Calculated properties

| formula | symmetry | case | measured | theory | remark | result |
|---|---|---|---|---|---|---|
| rhombohedral Fe3GeZn2 | R-3m, No. 166 | parallel magnetic moments | - | GGA-PBEsol | - | average DOS within approximately ±0.2 eV of the Fermi level 0.794 states/eV per atom; spin polarization near the Fermi level -56.53 %; maximum local spin moment 1.968 μB |
| rutile VO2 | P42/mnm | +2.4% uniaxial strain along [110] | - | r²SCAN | - | average DOS within approximately ±0.2 eV of the Fermi level 0.467 states/eV per atom; spin polarization near the Fermi level 100 %; maximum local spin moment 1.165 μB; strain energy 7.568 meV per atom; uniaxial stress (+ tensile, − compressive) 10.37 GPa |
| tetragonal CrMo8 | I4/mmm, No. 139 | - | - | r2SCAN+rVV10 | - | average DOS within approximately ±0.2 eV of the Fermi level 0.566 states/eV per atom |
| AgSnGe2Te4 | P2/m | +0.75% uniaxial strain along [010] | - | GGA-PBEsol | - | average DOS within approximately ±0.2 eV of the Fermi level 0.435 states/eV per atom; strain energy 0.301 meV per atom; uniaxial stress (+ tensile, − compressive) 0.439 GPa |
| Be2Ge | Fm-3m | - | - | LDA | - | average DOS within approximately ±0.2 eV of the Fermi level 0.084 states/eV per atom; G_Hill 56.18 GPa; Hill-averaged Young's modulus 142.6 GPa; elastic constant C11 149.8 GPa; elastic constant C12 79.69 GPa; elastic constant C44 77.12 GPa |
| monoclinic Al3CoTa4 | Cm, No. 8 | - | - | HSE06 | - | average DOS within approximately ±0.2 eV of the Fermi level 0.291 states/eV per atom; spin polarization near the Fermi level 6.89 %; maximum local spin moment 2.256 μB |
| monoclinic PtS3SeV | Pm, No. 6 | - | - | LDA | - | average DOS within approximately ±0.2 eV of the Fermi level 0.397 states/eV per atom; spin polarization near the Fermi level 48.08 %; maximum local spin moment 0.903 μB |
| rhombohedral CuPd2Sn4 | R-3m, No. 166 | +3% (11-20) biaxial strain, out-of-plane dimension fixed | - | r2SCAN+SOC | - | average DOS within approximately ±0.2 eV of the Fermi level 0.383 states/eV per atom |
| Cu2IrAl3 | P4/mmm | - | - | r²SCAN | - | average DOS within approximately ±0.2 eV of the Fermi level 0.298 states/eV per atom |
| orthorhombic Cu3Rh5 | Cmmm, No. 65 | - | - | r2SCAN+rVV10 | - | average DOS within approximately ±0.2 eV of the Fermi level 1.237 states/eV per atom |
| tetragonal PbTa2 | I4/mmm, No. 139 | - | - | r2SCAN+SOC | - | average DOS within approximately ±0.2 eV of the Fermi level 0.372 states/eV per atom; average electron speed at the Fermi level 4.837 10⁵ m/s |
| hexagonal AlAuC2V4 | P-6m2, No. 187 | - | - | HSE06 | - | average DOS within approximately ±0.2 eV of the Fermi level 0.351 states/eV per atom; G_Hill 120.0 GPa; Hill-averaged Young's modulus 300.9 GPa; elastic constant C11 378.2 GPa; elastic constant C12 95.01 GPa; elastic constant C13 135.9 GPa |
| trigonal IrNi2Si4V2 | P3m1, No. 156 | - | - | AM05+SOC | - | average DOS within approximately ±0.2 eV of the Fermi level 0.585 states/eV per atom; maximum local spin moment 0.595 μB; largest magnitude of the atomic orbital moment μL 0.016 μB |
| MgLa2N | P63/mmc | - | - | GGA-PBEsol | doubtful | average DOS within approximately ±0.2 eV of the Fermi level 0.851 states/eV per atom |
| tetragonal AgNiTi4 | P4/mmm, No. 123 | +2% (110) biaxial strain, out-of-plane dimension fixed | - | r2SCAN+rVV10 | - | average DOS within approximately ±0.2 eV of the Fermi level 0.700 states/eV per atom; strain energy 11.17 meV per atom; direction-averaged in-plane stress σip (positive for tension) 5.367 GPa |
| monoclinic AuNiO2 | C2/c, No. 15 | lattice parameters set to AgNiO2 values | - | AM05 | - | average DOS within approximately ±0.2 eV of the Fermi level 0.487 states/eV per atom; spin polarization near the Fermi level 9.36 %; maximum local spin moment 0.550 μB |
| trigonal Mo2NbSe4Te2 | P3m1, No. 156 | - | - | HSE06 | - | average DOS within approximately ±0.2 eV of the Fermi level 0.320 states/eV per atom |
| tetragonal Al2Ga2Lu | I4/mmm, No. 139 | (001) in-plane biaxial strain of +2% | - | HSE06 | - | average DOS within approximately ±0.2 eV of the Fermi level 0.342 states/eV per atom |
| tetragonal Pd7W | I4/mmm, No. 139 | at p = 4.5 GPa | - | TM | - | average DOS within approximately ±0.2 eV of the Fermi level 0.728 states/eV per atom |
| fluorite-type CoSi2 | - | - | Young's modulus 160 GPa, C11 225 GPa (single crystal, 298 K, ultrasonic), C12 138 GPa (single crystal, 298 K, ultrasonic) | GGA-PBEsol | - | average DOS within approximately ±0.2 eV of the Fermi level 0.340 states/eV per atom; average electron speed at the Fermi level 7.579 10⁵ m/s; G_Hill 73.33 GPa; Hill-averaged Young's modulus 195.5 GPa; elastic constant C11 262.8 GPa; elastic constant C12 160.9 GPa |
| tetragonal InMnPd2 | I4/mmm, No. 139 | - | InMnPd2 (cubic, Fm-3m): ordered moment 4.3 μB (for Mn, 4.2 K) | GGA-PBEsol | - | average DOS within approximately ±0.2 eV of the Fermi level 0.382 states/eV per atom; average electron speed at the Fermi level 5.321 10⁵ m/s; spin polarization near the Fermi level -18.09 %; maximum local spin moment 3.766 μB; magnetocrystalline anisotropy per atom (positive favours an easy axis over an easy plane) -0.156 meV per atom; magnetocrystalline anisotropy constant K (K > 0 for an easy axis) -1.610 MJ/m³ |
| tetragonal TaV8 | I4/mmm, No. 139 | (001) in-plane biaxial strain of +0.75% | - | GGA-PBEsol | - | average DOS within approximately ±0.2 eV of the Fermi level 1.637 states/eV per atom; strain energy 1.235 meV per atom; direction-averaged in-plane stress σip (positive for tension) 2.066 GPa |
| tetragonal Al3RhRu2 | P4/mmm, No. 123 | - | - | WC | - | average DOS within approximately ±0.2 eV of the Fermi level 0.610 states/eV per atom |
| hexagonal BiCoInNi3 | P-6m2, No. 187 | - | - | OFR2 | - | average DOS within approximately ±0.2 eV of the Fermi level 0.825 states/eV per atom |